Simulation summary

Task: estimate the r2SCAN+rVV10 result for the reaction O-H* + O-SnMe3* → (O)2SnMe2* + CH4 (later ligand exchange; following O-H* + SnMe4 → O-SnMe3* + CH4; the grafted Sn is bonded to one O of the surface) on hydroxylated rutile SnO2(110), with 4.7 terminal OH and 4.7 bridging OH per nm² (1.29 nm² cell) (remark: sensitive to the slab's thickness).
Answer: length of the new Sn-O bond in the product 1.96 Å